Computed values

ordered Mg0.75Cd0.25Te (space group P-43m), interstitial Mo, ordered alloy / r²SCAN+rVV10 with HSE06 band edges (remark: a lower state may be missing; such peaks were too low in GaN) / emission peak if radiative (electron capture at charge +2): 1.13 eV
Al7BN8 (space group Cm), Si substituting for N, ordered alloy structure, 2a position with a local environment of 1 B and 3 Al, site–neighbour distances averaging 1.83 Å / r²SCAN with HSE06 band edges (remark: such peaks were too low in GaN; this method missed its lab check on levels) / emission peak if radiative (hole capture at charge -1): 2.61 eV
tetragonal MgF2, Br substituting for F / r²SCAN with HSE06 band edges (remark: such peaks were too low in GaN) / emission peak if radiative (electron capture at charge +1): 5.73 eV
ordered In0.75Al0.25As (space group P-43m), Nb substituting for Al, ordered alloy / r²SCAN+rVV10 with HSE06 band edges (remark: such peaks were too low in GaN) / emission peak if radiative (hole capture at charge 0): 0.45 eV